First-principles data

solid phase of Mo2Cl10, molecular crystal, space group P-1, 1 formula unit per primitive cell by rev-vdW-DF2 (remark: the crystal has an imaginary mode; the crystal's vibrations may need more k-points; the crystal's electronic state is unsure) → lowest optical phonon wavenumber at Γ 45 cm-1